monoclinic Hg2SnPbS2 (space group Pm) by rVV10 (remark: doubtful: it includes the strain energy of another functional's geometry) => energy of mixing from HgSnS and HgPbS in the P3m1 structure -10.00 meV/atom